First-principles data

## Ge(100)-(2×1)-H with H–Ge–Ge–H dimers, after uptake of 6.3 O per nm², reaction O(g) → O(surface), in-plane supercell area: 1.28 nm2
r2SCAN+rVV10 results
remark: this method missed its lab check on metals; a rebuilt layer, which a real surface needn't reach
mean reaction energy (from zero up to this coverage): -5.54 eV